First-principles data

With GGA-PBEsol, we obtain for a (110)-oriented film of ordered Sc0.5In0.5N (about 9 Å thick ({100} on the underlying cubic axes), with Ga for the outermost Sc) an average DOS within approximately ±0.2 eV of the Fermi level of 0.071 states/eV per atom.
With optB86b-vdW, we obtain for the (001) surface of TiNbN2 in No. 141 (10.7 Å film) an average DOS within approximately ±0.2 eV of the Fermi level of 0.454 states/eV per atom.
With GGA-PBEsol, we obtain for TiCrC2 in No. 166 an average DOS within approximately ±0.2 eV of the Fermi level of 0.473 states/eV per atom and a mean Fermi velocity ⟨vF⟩ of 2.908 10⁵ m/s.
Calculations on RuCuAl4 in P4/mmm with GGA-PBEsol yield an average DOS within approximately ±0.2 eV of the Fermi level of 0.464 states/eV per atom.
Calculations on the (11-20) surface of dicalcium nitride in No. 166 (5.3 Å film) with r²SCAN yield an average DOS within approximately ±0.2 eV of the Fermi level of 0.569 states/eV per atom.
Calculations on a (100) film of WMoSi4 (about 8 Å thick ({001} on the underlying tetragonal axes)) with GGA-PBE yield an average DOS within approximately ±0.2 eV of the Fermi level of 0.552 states/eV per atom.
Calculations on a (100)-oriented film of palladium monosilicide (about 11 Å thick, with Ge for the outermost Si) with GGA-PBEsol yield an average DOS within approximately ±0.2 eV of the Fermi level of 0.472 states/eV per atom.
Calculations on Na3Sn in No. 139 with GGA-PBEsol yield an average DOS within approximately ±0.2 eV of the Fermi level of 0.338 states/eV per atom and a mean Fermi velocity ⟨vF⟩ of 6.933 10⁵ m/s.
With GGA-PBE, we obtain for the (100) surface of TaNi3 in Pmmn (4.3 Å film) (remark: doubtful) an average DOS within approximately ±0.2 eV of the Fermi level of 0.756 states/eV per atom.
With GGA-PBEsol, we obtain for the (111) surface of bcc Fe in Im-3m (4.0 Å film) an average DOS within approximately ±0.2 eV of the Fermi level of 1.194 states/eV per atom, a spin polarization near EF of -6.82 % and a largest on-site spin moment of 2.821 Bohr magnetons.
Calculations on MgAu2PbSn2 in No. 160 with r²SCAN yield an average DOS within approximately ±0.2 eV of the Fermi level of 0.403 states/eV per atom.
With r²SCAN, we obtain for the (010) surface of ordered Zr0.5Ti0.5Si in No. 11 (7.4 Å film) an average DOS within approximately ±0.2 eV of the Fermi level of 0.516 states/eV per atom.
Calculations on the (111) surface of nickel (12.2 Å film) with GGA-PBE yield an average DOS within approximately ±0.2 eV of the Fermi level of 1.789 states/eV per atom, a spin polarization near EF of -80.83 % and a largest on-site spin moment of 0.696 Bohr magnetons.
Calculations on the (111) surface of Au3Li in No. 221 (9.2 Å film) with r2SCAN+D3(BJ) (remark: doubtful) yield an average DOS within approximately ±0.2 eV of the Fermi level of 0.261 states/eV per atom.
With GGA-PBE, we obtain for a (11-20) film of BaSi2 (about 10 Å thick, with Sr for the outermost Ba) an average DOS within approximately ±0.2 eV of the Fermi level of 0.326 states/eV per atom.
With GGA-PBE, we obtain for a (100)-oriented film of ordered MoSi0.5Ge0.5 (about 10 Å thick, with W for the outermost Mo) an average DOS within approximately ±0.2 eV of the Fermi level of 0.732 states/eV per atom.